DFT results

Task: estimate the HSE03 result for SnNi8 in #139 (+1.5% biaxial strain parallel to (001)) (remark: doubtful: it relaxed to a cell whose proportions differ from the given one's by over 8%).
Answer: total magnetic moment per atom 0.60 μB per atom

Q: What does HSE06 give for BeSe in #136 (uniaxially strained by -2% along [001])?
A: The calculated direct gap Eg,dir is 4.435 eV, the E(ε) − E(0) is 3.386 meV atom⁻¹ and the uniaxial stress σ (positive in tension) is -3.032 GPa.
When unstrained BeSe (zincblende, F-43m) is measured, the smallest direct gap is 5.5 eV (direct gap at zone centre).